Simulation summary

| crystal | symmetry | case | functional | remark | result |
|---|---|---|---|---|---|
| InAuSb2 | P3m1 | - | rSCAN | doubtful: it includes the strain energy of another functional's geometry | E_f 0.03 eV per atom |
| Pb₂SnGeF₈ | P4mm, No. 99 | - | r²SCAN+rVV10 | - | ρ_calc 6.969 g/cm³; average nearest-neighbor distance 2.224 Å; length of lattice vector a 4.200 Å; c 10.23 Å; mean distance between the lead site and the 4 closest atoms 2.500 Å |
| SnPb₂S₃ | Immm, No. 71 | +1.5% biaxial strain in the (001) plane | PBE | - | energy relative to the unstrained structure 3.725 meV atom⁻¹; mean in-plane stress σ_∥ (positive = tensile) 1.464 GPa |
| YScSi₂O₇ | C2, No. 5 | - | PBE | - | theoretical band gap 4.73 eV |
| CdZnCl₄ | P2/m, No. 10 | - | GW (G₀W₀@PBE) | - | theoretical band gap 5.65 eV |
| MgInAlO4 | R3m | at 2 GPa | PET-OMat-S (machine-learned potential) | - | V/N 11.4 Å^3/atom |
| MoVC₂ | P3̄m1, No. 164 | - | PBE | - | V/N 10.0 Å^3/atom |
| cubic LaAlO₃ | Pm3̄m, No. 221 | -2% biaxial strain in the (001) plane | PBE | - | lowest zone-centre optic mode frequency (negative when imaginary) 143.3 cm-1 |
| WMo₃ | P4/mmm, No. 123 | - | LAK | doubtful | average electron speed at the Fermi level 6.253 10⁵ m/s |
| MoCo₂B₄ | Immm, No. 71 | +3% biaxial strain in the (010) plane, other dimensions held | vdW-DF-cx | - | D(E) averaged from about 0.2 eV below to about 0.2 eV above E_F 0.297 states/eV per atom; energy relative to the unstrained structure 32.54 meV atom⁻¹; mean in-plane stress σ_∥ (positive = tensile) 19.85 GPa |
| HfZrSe₄ | Cmmm, No. 65 | - | PBEsol | - | ρ_calc 6.335 g/cm³; average nearest-neighbor distance 2.613 Å; length of lattice vector a 9.026 Å; b-axis lattice constant 9.036 Å; c 3.764 Å; mean distance between the zirconium site and the 6 closest atoms 2.652 Å |
| VIr₂NiSi₄ | P4/mmm, No. 123 | - | PBE | - | V/N 12.7 Å^3/atom |
| SnSiO₄ | Cmmm, No. 65 | -1% uniaxial strain along [001] | rigid-ion Morse (force field) | - | energy relative to the unstrained structure 0.982 meV atom⁻¹; stress along the uniaxial loading direction (positive for tension) -3.150 GPa |
| SrTiO₃ | R3m, No. 160 | +2.25% biaxial strain in the (11-20) plane | PBE | - | mean in-plane stress σ_∥ (positive = tensile) 5.175 GPa |
| AlB₇N₆P₂ | Pm, No. 6 | - | LDA | - | D(E) averaged from about 0.4 eV below to about 0.4 eV above E_F 0.118 states/eV per atom |
| RhAl2 | P4/mmm | - | revPBE | - | second-order elastic constant C13 69.23 GPa; second-order elastic constant C33 303.2 GPa; second-order elastic constant C44 55.47 GPa |
| lonsdaleite Si | - | -0.5% uniaxial strain along [1-100] | modified Tersoff (force field) | - | energy relative to the unstrained structure 0.269 meV atom⁻¹; stress along the uniaxial loading direction (positive for tension) -0.865 GPa |
| CoAl2O4 | Fd-3m | -1.2% uniaxial strain along [110] | LDA | doubtful | directionally averaged hole effective mass (harmonic mean) 3.799 m_e |
| MgPbO₂ | P4mm, No. 99 | - | LDA | - | second-order elastic constant C11 117.7 GPa; second-order elastic constant C12 94.67 GPa; second-order elastic constant C13 16.62 GPa; second-order elastic constant C33 15.38 GPa; second-order elastic constant C44 0.19 GPa |
| theta-CuGa₂ | - | -1.5% biaxial strain in the (001) plane | vdW-DF-cx | without LO-TO splitting | highest phonon wavenumber at q = 0 (without LO–TO splitting) 243 cm-1 |
| AlGa₂P₃ | I4̄m2, No. 119 | - | PBEsol | - | V/N 20.2 Å^3/atom |
| TaTi₂C₂Si | P3m1, No. 156 | - | MACE-MPA-0 (machine-learned potential) | - | V/N 12.3 Å^3/atom |
| PdNiSi₂ | P2₁/m, No. 11 | +0.75% biaxial strain in the (001) plane | PBEsol | - | length of lattice vector a 5.400 Å; b-axis lattice constant 3.421 Å; c 5.795 Å; ρ_calc 6.865 g/cm³; average nearest-neighbor distance 2.332 Å; smallest first-neighbour distance of palladium 2.431 Å |
| HfWTi2O8 | Cm | - | LDA | - | V/N 12.4 Å^3/atom |
| Pb₂ZnS₂Se | Cm, No. 8 | - | PET-MAD-S 1.6 (machine-learned potential) | - | E_f -0.71 eV per atom |
| BaHgSe2 | R-3m | - | PBEsol | - | ρ_calc 4.818 g/cm³; average nearest-neighbor distance 2.628 Å; length of lattice vector a 5.069 Å; c 23.04 Å; first-shell ⟨d⟩ at the Se site 2.419 Å |
| ScGa2Al3N6 | Cm | - | PET-MAD-S 1.6 (machine-learned potential) | - | K_0 186 GPa |
| H₂YGaO₄ | Pm, No. 6 | -1% biaxial strain in the (001) plane | HSEsol | - | theoretical band gap 4.82 eV |
| AuFeOS | Cmme, No. 67 | - | PBE | - | magnetization M 0.00 μ_B/atom |
| MgCd₂ZnSe₄ | I4̄, No. 82 | - | PET-OMat-S (machine-learned potential) | - | lowest zone-centre optic mode frequency (negative when imaginary) 52.23 cm-1 |
| CoPt₂NiSi₄ | Pm, No. 6 | -3% biaxial strain in the (010) plane | MACE-MPA-0 (machine-learned potential) | - | V/N 13.3 Å^3/atom |
| ZrTiV2N4 | P2/m | +1.2% biaxial strain in the (001) plane | r²SCAN | doubtful | D(E) averaged from about 0.2 eV below to about 0.2 eV above E_F 0.538 states/eV per atom; energy relative to the unstrained structure 4.358 meV atom⁻¹; mean in-plane stress σ_∥ (positive = tensile) 6.183 GPa |